[r2SCAN meta-GGA] potassium bismuthate (211) surface in No. 227 (remark: may be polar): γ_surf = 0.72 J m-2
[r2SCAN meta-GGA] TiV2Tc2 in I4/mmm, (105) surface: E_vac − EF = 4.69 eV
[r²SCAN+U+rVV10] Tl2Ti5O11 in C2/m, (101) surface: γ_surf = 0.77 J m-2
[G0W0 with spin-orbit coupling] MgCa4Se5 in No. 87: theoretical band gap Eg = 4.04 eV
[r²SCAN+rVV10] chalcopyrite zinc tin arsenide (213) surface (remark: may be polar): γ_surf = 0.94 J m-2
[r2SCAN meta-GGA] PtPdCo in No. 164: magnetic moment per atom = 0.00 μB per atom
[r2SCAN meta-GGA] Cr5N6 in No. 193: formation enthalpy = -0.57 eV atom⁻¹
[r2SCAN meta-GGA] CrSi2O7 in No. 5: formation enthalpy = -2.45 eV atom⁻¹